{"compound": "CoNi3S4", "space_group": "P-43m, #215", "method": "optB88-vdW", "average DOS within approximately ±0.2 eV of the Fermi level [states/eV per atom]": 0.786, "spin polarization near the Fermi level [%]": 28.34, "maximum local spin moment [Bohr magnetons]": 0.980}
{"compound": "PtAl5", "space_group": "P-3m1, #164", "method": "PBEsol", "volume [Å³ per atom]": 15.8}
{"compound": "Ti2BTe", "space_group": "R-3m, #166", "method": "HSE06", "formation energy from the elements [eV/atom]": -0.65}
{"compound": "WRhCu2", "space_group": "P4/mmm, #123", "method": "HISS", "remark": "doubtful: it relaxed to a cell whose proportions differ from the given one's by over 8%", "average DOS within approximately ±0.2 eV of the Fermi level [states/eV per atom]": 0.736, "mean Fermi speed [10⁵ m/s]": 4.252}